LAK ΔSCF on r2SCAN geometries gives a random atom in InGaZnO4 (amorphous, quench rate = 270 K/ps) (pristine structure) (remark: not checked against measurements; a learned potential made the glass) an average Ga 2p binding energy shift of 16 sites with respect to the Ga average in the defect-free film of 0.07 eV, a Ga 2p core-level binding energy shift relative to the Ga average in the defect-free film (minimum over 16 sites) of -0.37 eV, a Ga 2p core-level binding energy shift relative to the Ga average in the defect-free film (maximum over 16 sites) of 0.61 eV, a Ga 2p binding energy shift scatter (1σ, 16 sites) of 0.24 eV, a site-averaged Ga 2p CLS in 4-fold oxygen coordination (10 sites, site BE minus mean Ga BE in the defect-free film) of 0.12 eV and a site-averaged Ga 2p CLS in 5-fold oxygen coordination (6 sites, site BE minus mean Ga BE in the defect-free film) of -0.01 eV.

r2SCAN+rVV10 predicts that the reaction O-H* + SiH2(NEt2)2 → O-SiH(NEt2)2* + H2 (first ligand exchange) on a-SiO2 surface with an areal OH density of 4.1 × 10¹⁴ cm⁻² (periodic cell with a 1.45 nm² cross section) (remark: this method missed its lab check on barriers; one patch of a glass that a learned potential made) has a reaction barrier with respect to the adsorbed initial state of 1.41 eV, a saddle-point energy relative to the reactant asymptote of 0.19 eV, an activation barrier for the reverse reaction, starting from the adsorbed products of 2.25 eV and an overall activation energy (maximum energy increase from any state to any later state, including desorption) of 1.41 eV.